First-principles data

MoIr8 (100) in #139, slab thickness = 4.1 Å; PBEsol+DMFT; maximum long-time d-shell magnetic moment in the paramagnetic phase 0.080 μ_B; max. d-shell μ_inst 1.768 μ_B; quasiparticle mass renormalization 1.013
Al2B2P3Sb in #160; PBEsol; bulk elastic modulus 99 GPa
Nb4AlC3 in #194, Mg-for-Al substitution, 16.7% Mg doping; PBEsol; electronic density of states near the Fermi level (within about 0.4 eV) 0.272 states/eV per atom
SnGe5Se12 in #5; r2SCAN; electron band mass 1.21 m_e